DFT results

r²SCAN run on Mo2C (space group Pbcn), Si on C's site finished: Si Bader charge = -0.25 e, atomic magnetic moment of silicon = 0 Bohr magnetons, defect relaxation volume = 11.8 Å³, shortest Si-Mo interatomic distance = 2.30 Å
RPBE run on single Sn adatom on the Cu(111) surface (remark: the same calculation in r2SCAN+rVV10 missed its lab check on metal adatoms) finished: adatom adsorption energy E_ads (gas-phase atom as zero, negative if bound) = -2.833 eV
r2SCAN+rVV10 on rescaled rev-vdW-DF2 geometries run on atomic H adsorbed as a layer on the Si- and Ti-terminated (210) face of TiSi, axes b < c < a, 10.3 H atoms/nm² (remark: the same calculation in rev-vdW-DF2 missed its lab check on pure metals) finished: average adsorption energy per H atom with respect to ½ H2(g), negative for exothermic adsorption = -0.14 eV
r2SCAN ΔSCF on HSE06 geometries run on amorphous ZrO2 on an amorphous Al2O3 substrate, O atom (bonded to 3 Zr at 2.04 to 2.09 Å; 2.3 Å from the defect's centre; 4.2 Å into the amorphous ZrO2 from the interface) at interstitial H (charge -1; 2.0 Å into the amorphous ZrO2 from the interface) in a stack (remark: atoms' shifts narrowly missed their lab check; one small model of the interface) finished: O 1s chemical shift relative to the same atom in the absence of the defect = -0.25 eV
HISS run on O-site N near the a-HfO2/a-In3GaZn2O8 interface, 6.4 Å into the amorphous In3GaZn2O8 from interface 1, at a site bonded to 1 Ga + 2 In + 1 Zn (remark: one site in one model; includes a wider rearrangement of the stack; not converged with the cell's size; its depth differs with its charge; the same calculation in HSE06 missed its lab check) finished: U_eff (q = +4) = 0.61 eV, U_eff (q = +3) = -0.33 eV
r2SCAN on r2SCAN+rVV10 geometries run on glassy GeO2, one triplet O2 molecule, at one cell's bottleneck, in a ring of 7 Ge and 7 O atoms, centred 2.24 Å from the nearest atom of the undisturbed glass, closest contact O to O 2.53 Å (remark: not checked against measurements; a learned potential made the glass; the search can miss sites where the gas takes an electron or reacts) finished: Ea for permeation (highest transition state on the easiest route through the glass vs. the free gas) = 0.66 eV, diffusion barrier (highest point on the lowest-barrier path through the glass, relative to the lowest-energy site) = 0.75 eV
DD-RSH-CAM run on triclinic Ge4SeS3 (space group P-1, #2), As incorporated on the Se sublattice (As_{Se}), an ordered alloy (remark: this method missed its lab check) finished: highest stable charge state = 0.00 e, lowest thermodynamically stable charge state = -1 e
DD-PBE0 on HSE06 geometries run on alpha-Al2O3 (space group R-3c), Ga on Al's site next to interstitial H, charge 0, spin 1/2, about C3 symmetry, nucleus: Al with 6 O at 1.85 to 1.98 Å, 3.67 Å from the atom with the most spin, mean of 3 alike, the higher in isotropic coupling's size of 2 such (remark: this charge is never the stable one) finished: e²qQ/h of ²⁷Al = 2.24 MHz, net unpaired spin inside the atomic Voronoi polyhedron = 0.002 electrons
r²SCAN run on hexagonal Ta5N6 (space group P6_3/mcm, #193), Ga incorporated on the N sublattice (Ga_{N}) (remark: not checked against measurements; the ideal crystal is unstable in this method) finished: heat of solution of gallium (references: bulk Ga, N2) = 4.55 eV
rev-vdW-DF2 run on AbC/BcA-stacked ZrSSe over HfSe2 (Se, Zr and S planes from the bottom up), sites lettered from the bottom, anions in capitals, strained to a common lattice (remark: not checked against measurements; sensitive to the choice of valence shells) finished: ΔE relative to AbC AbC stacking = 34.34 meV per unit cell, van der Waals gap (distance between facing atomic planes) = 3.179 Å
optB88-vdW//rev-vdW-DF2 run on Ru(CO)4(ads) on CO-precovered Ru(0001) with a CO areal density of 3.9 × 10^14 cm⁻², 1.02 nm² cell (remark: the same calculation in rev-vdW-DF2 missed its lab check on clean surfaces; a ligand is bound by another atom than usual; an adsorbed state may be short-lived; it may split as it lands) finished: ΔE_ads relative to the clean surface (positive = weaker adsorption) = 0.06 eV
HSE06-D3(BJ)//r2SCAN+rVV10 run on clean (10-10) surface of GaN, reaction SiH2Cl2(g) → SiH2Cl* + Cl* (dissociative adsorption; SiH2Cl goes to the Ga atom and Cl to the N atom) at two top atoms that face each other across a trough (bare Ga and bare N), 1.32 nm² cell (remark: r2SCAN+rVV10 missed its lab check on barriers; a lower path may exist) finished: activation energy from the adsorbed state = 2.83 eV, ETS − E(separated reactants) = 1.97 eV, reverse activation energy = 1.14 eV, overall reaction barrier, maximum energy rise from any state to a subsequent state = 2.83 eV
RPBE//rev-vdW-DF2 run on SiH2I2* dissociation to SiH2I* + I* on the (10-12) face of Si-terminated TaSi2 carrying 7.9 CH3 per nm², 1.53 nm² cell (remark: the surface itself rearranges; an adsorbed state may be short-lived; the layer rearranges into a higher form than its reference, and a lower one may exist; the layer has a lower arrangement that the search missed; a lower path, on which other bonds change too, may exist; the barrier may be too low, as DFT didn't follow the whole path) finished: reverse activation energy relative to the separately adsorbed products = 1.90 eV
r2SCAN+rVV10 run on antipolar orthorhombic (Pbca) HfO2 with Sr on 6.25% of the cation sites and compensating vacancies on 3.12% of the O sites, clamped to the polar phase's (111) plane at +2% biaxial strain, in its own lowest orientation, one quasi-random Hf30Sr2O62 cell finished: Q_Bader(Sr), mean = 1.61 e, Q_Bader(Hf), mean = 2.72 e, Q_Bader(O), mean = -1.37 e
r2SCAN+rVV10 on r2SCAN geometries run on W(110) with 14.2 nm⁻² of O added to the clean surface, one impact of a neutral 15 eV Ar atom, incident along the normal, aimed at a point 0.1 Å from the middle of the widest gap between the top atoms, on a line that passes 1.47 Å from O 1.2 Å above the top and 1.59 Å from O 1.2 Å above the top, slab at 0 K, at the moment of the greatest force on the projectile (remark: not checked against measurements; one trajectory, not a mean) finished: potential energy V (zero for the slab at rest with the projectile far away) = 10.64 eV
rev-vdW-DF2 run on clean Si0.75Ge0.25(001)-2×1, band of the bend of SiH bonded to Ge and two Si (2 modes per cell) at the reacting site after the step GeH4(g) → GeH3* + H* (at the two atoms of one dimer (bare Si and bare Si)), 2.4 nm² cell (remark: not checked against measurements; the product may have lower forms) finished: per-cell infrared absorption intensity for light polarized normal to the surface = 0.3 km/mol